Calculated properties

AMSET without the carriers' screening of phonons (r2SCAN's bands fitted to HSE06's, with spin-orbit coupling) predicts that the silver cadmium indium sulfide AgCd2InS4 [Cm, No. 8] has a fraction of electron scattering due to polar phonons in the pure crystal at 300 K of 92 %, a best-to-worst-axis S²σ ratio at 300 K from AMSET, at the electron concentration that maximizes the best-axis S²σ of 1.1, an n-type PF_max at 300 K (AMSET, best axis) of 2.5 μW/(cm K²), an n-type electrical conductivity from AMSET at a carrier density of 10¹⁹ cm⁻³ and T = 300 K of 199 S/cm and a μ_e (n = 10¹⁹ cm⁻³, 300 K, AMSET) of 124 cm²/Vs.

AMSET without the carriers' screening of phonons (r2SCAN's bands fitted to HSE06's, with spin-orbit coupling) predicts that the copper scandium selenide Cu9Sc5Se12 [Pm, No. 6] has a fraction of electron scattering due to polar phonons in the pure crystal at 300 K of 94 %, a best-to-worst-axis S²σ ratio at 300 K from AMSET, at the electron concentration that maximizes the best-axis S²σ of 1000, an n-type PF_max at 300 K (AMSET, best axis) of 11.5 μW/(cm K²), an n-type electrical conductivity from AMSET at a carrier density of 10¹⁹ cm⁻³ and T = 300 K of 34 S/cm and a μ_e (n = 10¹⁹ cm⁻³, 300 K, AMSET) of 21 cm²/Vs.

AMSET (r2SCAN's bands fitted to HSE06's, with spin-orbit coupling) predicts that Ge2SeS [Pmc21, No. 26] has a fraction of electron scattering due to polar phonons in the pure crystal at 300 K of 82 %, a best-to-worst-axis S²σ ratio at 300 K from AMSET, at the electron concentration that maximizes the best-axis S²σ of 5.1, an n-type PF_max at 300 K (AMSET, best axis) of 42.3 μW/(cm K²), an n-type electrical conductivity from AMSET at a carrier density of 10¹⁹ cm⁻³ and T = 300 K of 299 S/cm and a μ_e (n = 10¹⁹ cm⁻³, 300 K, AMSET) of 187 cm²/Vs.

AMSET without the carriers' screening of phonons (r2SCAN's bands fitted to HSE06's, with spin-orbit coupling) predicts that the barium zinc nitride Ba2ZnN2 [I4/mmm, No. 139] has a fraction of electron scattering due to polar phonons in the pure crystal at 300 K of 96 %, a best-to-worst-axis S²σ ratio at 300 K from AMSET, at the electron concentration that maximizes the best-axis S²σ of 2.6, an n-type PF_max at 300 K (AMSET, best axis) of 6.0 μW/(cm K²), an n-type electrical conductivity from AMSET at a carrier density of 10¹⁹ cm⁻³ and T = 300 K of 26 S/cm and a μ_e (n = 10¹⁹ cm⁻³, 300 K, AMSET) of 16 cm²/Vs.

AMSET without the carriers' screening of phonons (r2SCAN's bands fitted to HSE06's, with spin-orbit coupling) predicts that the lutetium indium sulfide LuInS2 [R-3m, No. 166] (temperature: 300, bands: hse06, carriers: electrons, doping: 19) has a fraction of electron scattering due to polar phonons in the pure crystal at 300 K of 79 %, a polar optical phonon scattering rate of electrons in the pure crystal at 300 K of 187.7 per ps and a thermoelectric power from AMSET for 10¹⁹ electrons/cm³ at 300 K of -339 uV/K.

AMSET without the carriers' screening of phonons (r2SCAN's bands fitted to HSE06's, with spin-orbit coupling) predicts that CdInAsS [R3m, No. 160] has a fraction of electron scattering due to polar phonons in the pure crystal at 300 K of 97 %, a best-to-worst-axis S²σ ratio at 300 K from AMSET, at the electron concentration that maximizes the best-axis S²σ of 1.1, an n-type PF_max at 300 K (AMSET, best axis) of 4.1 μW/(cm K²), an n-type electrical conductivity from AMSET at a carrier density of 10¹⁹ cm⁻³ and T = 300 K of 700 S/cm and a μ_e (n = 10¹⁹ cm⁻³, 300 K, AMSET) of 437 cm²/Vs.

AMSET without the carriers' screening of phonons (r2SCAN's bands fitted to HSE06's, with spin-orbit coupling) predicts that rock salt lead telluride [Fm-3m, No. 225] has a fraction of electron scattering due to polar phonons in the pure crystal at 300 K of 97 %, a best-to-worst-axis S²σ ratio at 300 K from AMSET, at the electron concentration that maximizes the best-axis S²σ of 1.0, an n-type PF_max at 300 K (AMSET, best axis) of 13.0 μW/(cm K²), an n-type electrical conductivity from AMSET at a carrier density of 10¹⁹ cm⁻³ and T = 300 K of 1382 S/cm and a μ_e (n = 10¹⁹ cm⁻³, 300 K, AMSET) of 863 cm²/Vs.

AMSET (r2SCAN's bands fitted to HSE06's, with spin-orbit coupling) predicts that rutile germanium dioxide [P42/mnm, No. 136] has a fraction of electron scattering due to polar phonons in the pure crystal at 300 K of 88 %, a best-to-worst-axis S²σ ratio at 300 K from AMSET, at the electron concentration that maximizes the best-axis S²σ of 1.2, an n-type PF_max at 300 K (AMSET, best axis) of 5.3 μW/(cm K²), an n-type electrical conductivity from AMSET at a carrier density of 10¹⁹ cm⁻³ and T = 300 K of 307 S/cm and a μ_e (n = 10¹⁹ cm⁻³, 300 K, AMSET) of 192 cm²/Vs.